{"formula": "Pmn21-HfO₂ (polar orthorhombic) as a freestanding (100) slab 12 cation layers thick", "case": "indices in the a, b, c = 3.4, 5.1, 3.8 Å setting, adsorbate-free", "xc": "one-shot HSE06 on r2SCAN+rVV10 orbitals and geometries", "remark": "this method missed its lab check; the k-mesh can miss a band edge", "ionisation energy (from the bulk band edge, mean of both faces) [eV]": 6.49}